Within ωB97X-D3(BJ), the abstraction AlH(CH$_{3}$)$_{2}$(g) + CF$_{3}$(g) → Al(CH$_{3}$)$_{2}$(g) + CHF$_{3}$(g) is found to have a ΔS of reaction at 1 bar and 298 K of -11.1 J/(mol K) and a zero-point vibrational energy contribution to the heat of reaction of 15.6 kJ mol⁻¹.
An O atom (bonded to 1 H at 1.03 Å, 1 Si at 1.63 Å and 1 Hf at 2.17 Å; bonded to the added H; 0.8 Å into the amorphous SiO2 from the interface) at interstitial H (charge +1; 0.6 Å into the amorphous SiO2 from the interface) in a stack of monoclinic HfO$_{2}$(001)/amorphous SiO$_{2}$ stack was studied in HSE06 ΔSCF (remark: atoms' shifts narrowly missed their lab check; one small model of the interface; includes this model's interface dipole), where its O 1s core-electron binding energy (CEBE) minus its mean inside the monoclinic HfO$_{2}$ without the defect equals 2.57 eV.
Within LC-ωPBE-D3(BJ)/SMD//B3LYP-D4, the oxidation of the Si–Sn bond in the SiGeSn cluster model SiF$_{3}$-SnH$_{3}$ by HO$_{2}$⁻ in water (3 further explicit waters, etchant at 1 mol/L, a third alternative to the lowest path found, multistep oxidation) (remark: this method missed its lab check; rough, as a constrained structure stands in for a saddle) is found to have a Gibbs free energy barrier at 25 °C (largest rise from the reactants or any preceding minimum) of 62.6 kJ mol⁻¹.
Within a collision-limit estimate on ωB97M-V//PBE0-D3(BJ), the gas-phase reaction LaCp2(SiH3) → LaCp2 + SiH3 (remark: not checked against measurements) is found to have an upper-bound log10 k(p→∞) at 200 °C, with k in s⁻¹ of -10.7, an upper-bound log10 k(p→∞) at 300 °C, with k in s⁻¹ of -5.6 and an upper-bound log10 k(p→∞) at 400 °C, with k in s⁻¹ of -2.1.
Within DFT-r2SCAN, a defect pair of Al replacing Hf and Nb replacing Hf in monoclinic hafnium oxide (charge 0, atom: O with 1 Al at 2.02 Å, 1 Nb at 2.05 Å and 1 Hf at 2.13 Å, 2.0 Å from the defect) is found to have an O Bader charge q (ground state) of -1.33 e and a shift in the QTAIM atomic charge of O from its value in the defect-free crystal of -0.04 e.
Within DFT-PBEsol, Cl diffusion along the Σ5 (210)[001] symmetric tilt grain boundary in fcc Cu (remark: the same calculation in r2SCAN missed its lab check) is found to have a segregation energy from the Cu lattice interior, most stable bulk site as reference (negative = stable segregation) of -1.15 eV.
Al on Ga's site next to a vacancy of O in beta-Ga2O3 (space group C2/m) (on the Ga site with 6 O neighbours at a mean 2.00 Å and the O site with 3 Ga neighbours at a mean 1.87 Å, net spin 1 μB at charge +1 and 0 μB at charge 0, in a metastable form at charge +1) was studied in DFT-r2SCAN (remark: one charge is never the lowest (negative U); the pair isn't bound at some charges; the host also self-traps holes; from an extrapolated curve; such barriers missed their lab check, and real ones can be far lower), where its classical barrier for hole capture at charge state 0 (configuration-coordinate diagram) equals 0.00 eV.
Within DFT-HSE06, O vacancy near the amorphous HfO$_{2}$/amorphous Al$_{2}$O$_{3}$ interface (distance to interface 1 = 4.1 Å, in a-HfO$_{2}$, Hf coordination number 3) (remark: one site in one model; the glass itself may hold the carrier; this method missed its lab check) is found to have a Fermi level above the amorphous HfO$_{2}$ VBM at which charge states 0 and -1 have equal formation energy of 4.95 eV, an E$_{C}$ − E$_{t}$ (0/-1, a-HfO$_{2}$) of 0.60 eV, a Fermi level above the amorphous Al$_{2}$O$_{3}$ VBM at which charge states 0 and -1 have equal formation energy of 5.12 eV, an E$_{C}$ − E$_{t}$ (0/-1, a-Al$_{2}$O$_{3}$) of 0.32 eV, a Fermi level above the amorphous HfO$_{2}$ VBM at which charge states -1 and -2 have equal formation energy of 5.09 eV and an E$_{C}$ − E$_{t}$ (-1/-2, a-HfO$_{2}$) of 0.46 eV.
Within RPBE//rev-vdW-DF2, IrCl3 adsorbed on Si-terminated IrSi(011) (axes b < a < c) precovered with 7.6 Si per nm² (lateral cell area: 1.57 nm²) (remark: the same calculation in rev-vdW-DF2 missed its lab check on clean surfaces; an adsorbed state may be short-lived; it may split as it lands) is found to have an E$_{ads}$ (negative if bound) of -4.84 eV.
Within r2SCAN on r2SCAN+rVV10 geometries, an F atom (bonded to W, and to Zr of the surface; one of 3 alike) of intact adsorbed WF6 on hydroxylated ($\bar{1}$11) surface of monoclinic ZrO$_{2}$ with 4.5 bridging OH groups per nm² (adsorbate coverage of 0.75 per nm²) (remark: a bond of the surface opens) is found to have a ground-state q$_{Bader}$(F) of -0.71 e, a F Bader charge (core-hole state, incl. hole charge) of -0.02 e, a gain in QTAIM electron population of the adsorbate due to the core hole (exaggerates the charge transfer) of 0.22 and a range of initial-state F 1s core-level shifts among like atoms (max − min) of 0.46 eV.
Within r2SCAN with HSE06 band edges, Zr replacing Zn in ordered ZnSe$_{0.25}$S$_{0.75}$ (space group P$\bar{4}$3m) (chemically ordered alloy) is found to have a q$_{max}$ (stable charge states) of 2 e and a minimum stable charge q$_{min}$ of 0.00 e.
diffusion of Re along the (10$\bar{1}$2)[1$\bar{2}$10] symmetric tilt GB in hcp Ru was studied in RPBE (remark: the same calculation in r2SCAN missed its lab check), where its segregation energy from the Ru lattice interior, most stable bulk site as reference (negative = stable segregation) equals -0.05 eV.
Within HSE06 ΔSCF, a Zr atom (bonded to 6 O at 2.01 to 2.47 Å; 4.5 Å from the defect's centre; 6.1 Å into the amorphous Hf0.5Zr0.5O2 from the interface) at interstitial H (charge -1; 3.0 Å into the amorphous Hf0.5Zr0.5O2 from the interface) in a stack of amorphous Hf$_{0.5}$Zr$_{0.5}$O$_{2}$ on an amorphous SiO$_{2}$ substrate (remark: atoms' shifts narrowly missed their lab check; one small model of the interface) is found to have a Zr 3d chemical shift from the average binding energy in the bulk-like region of the amorphous Hf$_{0.5}$Zr$_{0.5}$O$_{2}$ in the absence of the defect of 0.13 eV.
The band of the antisymmetric P-H stretch of PH2 bonded to Si (one mode per cell) at the reacting site after the step PH3(g) → PH2* + H* (at the two atoms of one dimer (bare Si and bare Si)) on clean Si$_{0.75}$Ge$_{0.25}$(001)-2×1 (cell area 2.4 nm²) was studied in rev-vdW-DF2 (remark: not checked against measurements; the product may have lower forms), where its IR intensity per cell with the field normal to the surface equals 3.3 km/mol.
Within DFT-HSE06, a defect pair of F replacing O and Mg replacing Si in low quartz (silica) (total spin moment of 1 μB in the +2 charge state and 0 μB in the +1 charge state) (remark: it has rearranged away from the named sites; such energies were too low in their lab check) is found to have a vertical emission energy for radiative capture of an electron by the defect in charge state +2 of 5.66 eV and a vertical absorption energy for exciting a valence band electron to the defect at charge +2 of 2.16 eV.
The reaction GeH3SiH3(g) → GeH2SiH3* + H* (dissociative adsorption) at the two atoms of one dimer (bare Si and bare Si) on otherwise Cl-covered Si(001)-2×1 (2.36 nm² cell) was studied in r2SCAN+rVV10 (remark: its k-points omit Γ, so the gap may be too wide), where its energy of the slab's highest occupied state with respect to vacuum prior to reaction equals -6.07 eV and its vacuum-referenced LUMO level of the slab prior to the reaction equals -4.90 eV.
Within DFT-r2SCAN, a Ga atom (bonded to 4 O at 1.82 to 1.90 Å) (the lower in coupling of 2 such) in amorphous Ga-Zn mixed oxide with a molar Ga-to-Zn ratio of 2:1 (defect-free, melt-quenched sample 4) (remark: such values missed their lab check; a learned potential made the glass) is found to have a ⁷¹Ga quadrupole coupling C_Q (eQV_zz/h) of -16.6 MHz and an asymmetry parameter of the nuclear quadrupole interaction of 0.79.
perovskite SrTiO$_{3}$:Ca,Zr (6 Ca_Sr + 6 Zr_Ti per 8 f.u.) (single quasirandom supercell with P1 symmetry at zero stress, pseudocubic axes a, b, c from shortest to longest) was studied in DFT-PBEsol (remark: the same calculation in PBEsol on the r2SCAN+rVV10 structure missed its lab check), where its electronic dielectric constant along a equals 4.91, its clamped-ion permittivity along the b axis equals 4.97 and its high-frequency relative permittivity parallel to the c axis equals 4.86.
Within rev-vdW-DF2//r2SCAN+rVV10, the etch step (*Ge)(*GeH)2GeH + HBr(g) → (*GeH)2GeHBr + *GeH (HBr breaking the Ge-Ge back bond) on hydrogen-terminated germanium (110) with one Ge-H bond per top-layer atom (1.36 nm² surface cell) (remark: r2SCAN+rVV10 missed its lab check on barriers) is found to have an activation energy from the adsorbed state of 1.81 eV, an E$_{TS}$ (relative to separated reactants) of 1.63 eV, a reverse barrier height of 1.89 eV and a ΔE‡_overall (maximum of E$_{j}$ − E$_{i}$ with state j after state i) of 1.81 eV.
A defect pair of N replacing O and Sb replacing Sn in cassiterite (tin dioxide) (energetically preferred configuration in each charge state) was studied in DD-r2SCAN (remark: not checked against measurements), where its relaxation volume at charge +1, Fermi level at the top of the valence band equals -0.1 Å³ and its Ω$_{rel}$ for q = +1 with E$_{F}$ at the conduction-band minimum equals 8.5 Å³.
Within transition-state theory on PBEsol with r2SCAN+rVV10's prefactor, an adsorbed Mo monomer on the clean (0001) surface of beta-Si$_{3}$N$_{4}$ (remark: the same calculation in r2SCAN+rVV10 missed its lab check on barriers; the surface is metastable, as it has a lower form) is found to have a per-path rate constant for hopping in the lowest-barrier direction at 25 °C of 7.8e-40 s⁻¹, a per-path rate constant for hopping in the lowest-barrier direction at 100 °C of 1.9e-29 s⁻¹, a per-path rate constant for hopping in the lowest-barrier direction at 250 °C of 1.4e-17 s⁻¹ and a per-path rate constant for hopping in the lowest-barrier direction at 400 °C of 5.2e-11 s⁻¹.
Within r2SCAN ΔSCF, an O atom (of a hydroxyl; neighbours Ga at 2.10 Å (which has 6 O), In at 2.13 Å (6 O), In at 2.33 Å (5 O); H at 0.980 Å; 0.98 Å from the defect) at interstitial H (charge +1; as a hydroxyl; nearest metals Ga at 2.3 Å, In at 2.4 Å, Ga at 2.5 Å, In at 2.7 Å and Ga at 2.8 Å) in amorphous In-Ga mixed oxide with a molar In-to-Ga ratio of 1:5 (remark: a learned potential made the glass; without the cell's charged background, about 0.2 eV higher per unit of positive charge) is found to have an O 1s XPS binding energy shift vs. the mean over O atoms in the defect-free film of 1.25 eV.
CHCCH$_{2}$O* → CHCCHO* + H* on Co(0001) was studied in r2SCAN+rVV10//rev-vdW-DF2 (remark: not checked against measurements), where its ΔE$_{rxn}$ (species adsorbed separately) equals 0.06 eV.
Within r2SCAN+rVV10, the short-circuited Ir/o-Hf$_{0.5}$Zr$_{0.5}$O$_{2}$/Ir heterostructure (polar Pca2_1 phase, all layers (111)-oriented) (6 cation planes thick, ordered alloy, fcc Ir strained to fit the film, abrupt single-domain model, polarization counted from cubic fluorite, with 1/2 O added for each outermost cation at its top interface, polarized away from the top interface) (remark: not checked against measurements) is found to have a mid-film out-of-plane polarization as a fraction of the bulk value of 79 %.